DFT results

Task: estimate the r2SCAN result for FeIrCuZn [I-4m2] (remark: elastically unstable).
Answer: density 12.1 g/cm³

Task: estimate the r2SCAN result for monoclinic ScAg$_{2}$Zn$_{2}$ [Cm, No. 8].
Answer: elastic constant (C11) 165 GPa, elastic constant (C12) 79.9 GPa, elastic constant (C13) 42.6 GPa, elastic constant (C22) 166 GPa, elastic constant (C23) 42.5 GPa and elastic constant (C33) 211 GPa

Q: What does r2SCAN give for orthorhombic Y$_{5}$MgAg$_{6}$ [Immm, No. 71]?
A: The resistivity times mean free path along worst axis is 20.1 ×10⁻¹⁶ Ω m².

Q: What does r2SCAN give for CsLiCl2F8 [C2/m]?
A: The electron effective mass is 1.50 m_e.

Q: What does r2SCAN give for cubic ScAgAuGa [F$\bar{4}$3m, No. 216]?
A: The plasma frequency is 5.09 eV, the rms Fermi velocity is 7.15 ×10⁵ m/s and the resistivity times mean free path is 14.0 ×10⁻¹⁶ Ω m².

Q: What does r2SCAN+U+rVV10 give for KVCl3 [P63/mmc]?
A: The distance to the next valence band of its spin is 0.00 eV.

Q: What does r2SCAN give for C15 CaAl2 [Fd-3m]?
A: The unscreened plasma energy of free electrons is 6.01 eV, the lowest plasmon is 13.26 eV, the plasmonic quality −ε1/ε2 at 633 nm is 0.44, the sunlight absorbed by an opaque piece is 33 %, the daylight through a 10 nm film is 29 % and the mean interband ε2 from 800 to 2500 nm is 28.

Q: What does r2SCAN give for monoclinic Ca$_{6}$Ag$_{3}$N [P2$_{1}$/c, No. 14]?
A: The mean Bader charge (Ca) is 1.31 e, the mean Bader charge (Ag) is -1.92 e and the mean Bader charge (N) is -2.13 e.

Task: estimate the r2SCAN+rVV10 shifted to the HSE06 gap result for K3Ga3As4 [Pnna].
Answer: calculated onset above band gap 0.07 eV, onset of direct absorption at 10 per μm 2.56 eV, direct absorption at 589 nm 3.6 per μm and efficiency of an ideal solar cell 0.5 μm thick by direct absorption 24.8 %

Task: estimate the r2SCAN+rVV10 result for tetragonal BiSn$_{5}$Te$_{4}$ [I4/mmm, No. 139] (remark: metallic, and in good metals electrons carry most of the heat).
Answer: bulk over shear modulus 1.78, longitudinal sound speed 3.47 km/s, transverse sound speed 1.97 km/s, mean sound speed 2.19 km/s, Debye temperature 207 K and minimum lattice thermal conductivity 0.41 W/(m K)

Task: estimate the r2SCAN+rVV10 result for C26H24CdF2N8O10 [P-1].
Answer: electrons per atom (filled shells, Cd 4d) 10, band centre from the valence band top (filled shells, Cd 4d) -5.94 eV, electrons per atom (filled shells, C 2p) 2.5, band centre from the valence band top (filled shells, C 2p) -5.12 eV, electrons per atom (filled shells, O 2p) 4.8 and band centre from the valence band top (filled shells, O 2p) -3.29 eV

Q: What does r2SCAN+U give for monoclinic Ac$_{2}$ZnFeO$_{6}$ [C2/m, No. 12]?
A: The magnetic moment is 0.40 μB/atom.

Q: What does r2SCAN give for GaCrV3Se8 [R3m]?
A: The site moments (Cr) is 2.91 μB and the site moments (V) is 1.68 μB.

Q: What does r2SCAN+rVV10 shifted to the HSE06 gap give for orthorhombic NbBr$_{2}$Cl$_{2}$ [Immm, No. 71]?
A: The calculated onset above band gap is 0.51 eV, the onset of direct absorption at 10 per μm is 3.39 eV, the direct absorption at 589 nm is 0.56 per μm and the efficiency of an ideal solar cell 0.5 μm thick by direct absorption is 11.6 %.

Q: What does r2SCAN give for SrCa3Ag8 [R3m]?
A: The field gradient Vzz (Sr) is -0.04 ×10²¹ V/m².

Task: estimate the r2SCAN result for trigonal CaSnRuO$_{6}$ [P$\bar{3}$1c, No. 163].
Answer: electrons per atom (filled shells, Sn 5s) 0.6, band centre from the Fermi level (filled shells, Sn 5s) -6.32 eV, electrons per atom (filled shells, Sn 5p) 0.8, band centre from the Fermi level (filled shells, Sn 5p) -4.25 eV, electrons per atom (filled shells, Ru 4d) 5.4 and band centre from the Fermi level (filled shells, Ru 4d) -4.64 eV

Task: estimate the r2SCAN result for orthorhombic Sc$_{3}$Mg$_{2}$Ru [Cmmm, No. 65].
Answer: states at the Fermi level 0.38 per eV per atom

Task: estimate the r2SCAN result for hexagonal Rh$_{3}$InGe$_{2}$ [P6$_{3}$/mmc, No. 194].
Answer: nearest neighbours (Rh–Ge) 2.46 Å and nearest neighbours (Rh–In) 2.83 Å

Q: What does r2SCAN give for LaGaN [R-3m]?
A: The resistivity times mean free path along worst axis is 520 ×10⁻¹⁶ Ω m².

Task: estimate the r2SCAN result for Fr3Na2F5 [I4/mmm].
Answer: hole mass (in the ab plane) 1.3 m_e

Q: What does r2SCAN give for tetragonal BaAu$_{2}$ZnSn [I$\bar{4}$m2, No. 119]?
A: The interband ε2 (0.5 eV) is 30, the interband ε2 (0.75 eV) is 43, the interband ε2 (1 eV) is 30, the interband ε2 (1.25 eV) is 29, the interband ε2 (1.5 eV) is 31 and the interband ε2 (2 eV) is 17.

Task: estimate the r2SCAN result for tetragonal La$_{2}$PdAu$_{3}$Ge$_{4}$ [P4mm, No. 99].
Answer: bulk modulus 106 GPa

Q: What does r2SCAN give for rhombohedral La$_{2}$Ru$_{3}$Ge [R$\bar{3}$m, No. 166]?
A: The states at the Fermi level is 0.79 per eV per atom.

Q: What does r2SCAN+rVV10 give for Cs3K3Te4Se2 [P-62m]?
A: The electrons per atom (filled shells, Cs 5p) is 6.0, the band centre from the valence band top (filled shells, Cs 5p) is -8.38 eV, the electrons per atom (filled shells, K 3p) is 6.0, the band centre from the valence band top (filled shells, K 3p) is -14.19 eV, the electrons per atom (filled shells, Te 5s) is 1.8 and the band centre from the valence band top (filled shells, Te 5s) is -10.16 eV.

Task: estimate the r2SCAN result for monoclinic W$_{3}$GaAl$_{3}$Ge$_{2}$ [C2, No. 5].
Answer: mean Bader basin volume (W) 21.3 Å³, mean Bader basin volume (Ga) 15.3 Å³, mean Bader basin volume (Al) 6.9 Å³ and mean Bader basin volume (Ge) 17.4 Å³

Task: estimate the r2SCAN+rVV10 result for triclinic HgGaCl$_{4}$ [P$\bar{1}$, No. 2].
Answer: bulk modulus 13 GPa

Task: estimate the r2SCAN+rVV10 result for triclinic C$_{14}$H$_{26}$CoO$_{6}$ [P$\bar{1}$, No. 2].
Answer: mean spins with what they induce (Co) 3 μB

Q: What does r2SCAN + SOC give for monoclinic SiPN$_{3}$ [Cc, No. 9]?
A: The valence spin splitting is 0.00 meV and the conduction spin splitting is 0.00 meV.

Task: estimate the r2SCAN+U+rVV10 result for monoclinic KAgMn$_{2}$Br$_{6}$ [C2/c, No. 15].
Answer: energy above hull 95 meV/atom and density 3.86 g/cm³

Q: What does r2SCAN+rVV10 give for MgScGaCl6 [P-31c]?
A: The electron effective mass is 3.20 m_e.

Task: estimate the r2SCAN+U+rVV10 result for MnGa2Br4Cl4 [C2/m].
Answer: largest spin moment within a sphere 4.50 μB

Task: estimate the r2SCAN result for monoclinic Ba$_{2}$Y$_{2}$Ge$_{4}$O$_{13}$ [C2/c, No. 15].
Answer: mean Bader charge (Ba) 1.66 e, mean Bader charge (Y) 2.30 e, mean Bader charge (Ge) 2.43 e and mean Bader charge (O) -1.36 e